Computed values

Au(Se) (site 2 of 2) in selenious anhydride (Pmc2_1) (on 1 of 8 sublattice sites) was studied in r2SCAN+rVV10, where its substitutional energy equals 3.80 eV.
Within GGA-PBEsol, Ag(Mg) (site 2 of 2) in ordered Mg0.75Hg0.25S (Pmn2_1) (on 1 of 12 sublattice sites) is found to have a substitutional energy of 3.77 eV.
Within DFT-LDA, Pb(Si) (site 2 of 2) in MgBeSi2P4 (I-4) (on 1 of 10 sublattice sites) (remark: doubtful: it includes the strain energy of another functional's geometry) is found to have a substitutional energy of 1.31 eV.
In(Ti) in TiMo2Si2C5 (R3m) (on 1 of 4 sublattice sites) was studied in r2SCAN+SOC, where its substitutional energy equals 3.16 eV.
Cu(Ni) (site 2 of 2) in Ti-Co-Ni compound TiCoNi6 (P4/mmm) (on 1 of 24 sublattice sites) was studied in GAM (remark: doubtful: it includes the strain energy of another functional's geometry), where its substitutional energy equals 0.41 eV.
Sr(La) (next to 3 As and 3 Se) in La8As4PSe3 (R-3m) (on 1 of 16 sublattice sites) was studied in GGA-PBEsol, where its substitutional energy equals 0.40 eV.
Within DFT-LDA, Au(W) in scheelite calcium wolframate (on 1 of 8 sublattice sites) (remark: doubtful: it includes the strain energy of another functional's geometry) is found to have a substitutional energy of 13.46 eV.
Sc(Ta) (site 1 of 2) in SrTa4O11 (strontium tantalum oxide) (P6_322) (on 1 of 8 sublattice sites) was studied in MACE-MPA-0+D3(BJ) (machine-learned potential), where its substitutional energy equals 2.54 eV.
Ge(Al) in Ru-Al compound RuAl2 (I4/mmm) (on 1 of 32 sublattice sites) was studied in HSE, where its substitutional energy equals 1.40 eV.
B(C) (site 3 of 3) in Ta6C3N (R3) (on 1 of 12 sublattice sites) was studied in OFR2 (remark: doubtful: it includes the strain energy of another functional's geometry), where its substitutional energy equals 0.46 eV.
In substituting for Sn (site 5 of 6) in Sn3Ge3Si (Cm) (1 in 18) was studied in HSE, where its substitutional energy equals 0.20 eV.
Se(I) (2-fold site) in Cs2CaI4 (cesium calcium iodide) (I4/mmm) (on 1 of 20 sublattice sites) was studied in r2SCAN+D3(BJ)-ATM (remark: doubtful: the cell's symmetry or starting geometry may have kept it from a lower structure), where its substitutional energy equals 2.69 eV.
Hg substituting for Ga in In3GaSe4 (Pmm2) (1 in 4) was studied in rev-vdW-DF2 (remark: doubtful), where its substitutional energy equals 1.17 eV.
Within r²SCAN, Sn(Ge) in ordered ZnGe0.5Si0.5N2 (I-4) (on 1 of 4 sublattice sites) is found to have a substitutional energy of 1.35 eV.
Within DFT-LDA, Co(Ge) in Sc3GeS2 (P-3m1) (on 1 of 4 sublattice sites) (remark: doubtful: it includes the strain energy of another functional's geometry) is found to have a substitutional energy of 1.91 eV.
Within r2SCAN+rVV10, Cd(Tl) in Li-Tl compound Li5Tl2 (R-3m) (on 1 of 8 sublattice sites) (remark: doubtful: it includes the strain energy of another functional's geometry) is found to have a substitutional energy of 0.30 eV.
Br(Te) (site 3 of 6) in BiInSb2Te6 (Cm) (on 1 of 18 sublattice sites) was studied in SevenNet-l3i5+D3(BJ) (machine-learned potential), where its substitutional energy equals -0.80 eV.
Pt substituting for Hf in cubic Hf3N4 (I-43d) (1 in 12) was studied in GGA-PBEsol, where its substitutional energy equals 7.68 eV.
Cr substituting for Bi in MgBi2O6 (P42/mnm) (1 in 8) was studied in HSE (remark: doubtful: it includes the strain energy of another functional's geometry), where its substitutional energy equals -1.55 eV.
Within r²SCAN, Nb(Cr) in Cr-Ir compound CrIr3 (Pm-3m) (on 1 of 8 sublattice sites) is found to have a substitutional energy of -1.26 eV.
Ru substituting for Co in Ir3Co (P-6m2) (1 in 9) was studied in r²SCAN, where its substitutional energy equals 0.20 eV.
O(N) in manganese(II) carbodiimide (R-3m) (on 1 of 16 sublattice sites) was studied in GGA-PBEsol, where its substitutional energy equals -0.53 eV.
Zr substituting for Sc (next to 2 Cu and 10 Ga) in Sc3Cu2Ga9 (C2/m) (1 in 6) was studied in r²SCAN, where its substitutional energy equals 0.30 eV.
In substituting for Cd in MgCd2HgTe4 (Amm2) (1 in 8) was studied in HSE (remark: doubtful: it includes the strain energy of another functional's geometry), where its substitutional energy equals 1.12 eV.
Within r2SCAN+rVV10, Br(S) (next to 3 Pb and 2 Sn) in Pb3SnS4 (lead tin sulfide) (Amm2) (on 1 of 12 sublattice sites) is found to have a substitutional energy of 0.17 eV.
Within MS-PBEl, Fe(Rh) in Mg-Rh-Cu compound Mg4RhCu3 (P4/mmm) (on 1 of 4 sublattice sites) (remark: doubtful: it includes the strain energy of another functional's geometry) is found to have a substitutional energy of 1.78 eV.
Within DFT-LDA, Al(Sn) (6-fold site) in Ni-Sn compound Ni3Sn2 (C2/m) (on 1 of 12 sublattice sites) (remark: doubtful: it includes the strain energy of another functional's geometry) is found to have a substitutional energy of -0.74 eV.
Within OFR2, B(C) in tetragonal yttrium dicarbide (on 1 of 16 sublattice sites) (remark: doubtful: it includes the strain energy of another functional's geometry) is found to have a substitutional energy of 0.46 eV.
Within HSE, Ni substituting for Cu in CuHg2InS4 (Pmn21) (1 in 4) (remark: doubtful: it includes the strain energy of another functional's geometry) is found to have a substitutional energy of 0.02 eV.
O(N) (site 2 of 2) in beta-tantalum heminitride (on 1 of 9 sublattice sites) was studied in optPBE-vdW (remark: doubtful: it includes the strain energy of another functional's geometry), where its substitutional energy equals -0.45 eV.
Al(Ga) (site 1 of 5) in Ba-Cu-Ga compound Ba2CuGa7 (C222) (on 1 of 21 sublattice sites) was studied in GGA-PBEsol, where its substitutional energy equals 0.16 eV.
Br substituting for P in black P (Cmce) (1 in 24) was studied in r²SCAN (remark: doubtful: it includes the strain energy of another functional's geometry), where its substitutional energy equals 2.27 eV.